When GaCuPt2 (P4/mmm) is calculated with HSE12s, the lowest optical phonon at the zone centre (negative if imaginary) is 96.96 cm⁻¹.
When AuCo2Fe2Ti (Imm2) (biaxially strained by +1% in the (001) plane) is calculated with r²SCAN (remark: doubtful), the lowest optical phonon at the zone centre (negative if imaginary) is 112.3 cm⁻¹.
When Cu2S3 (Fdd2) is calculated with PET-OMat-S (machine-learned potential), the lowest optical phonon at the zone centre (negative if imaginary) is 15.89 cm⁻¹.
We ran r²SCAN on InBaGeH (P3m1) and found that its lowest optical phonon at the zone centre (negative if imaginary) is 88.22 cm⁻¹.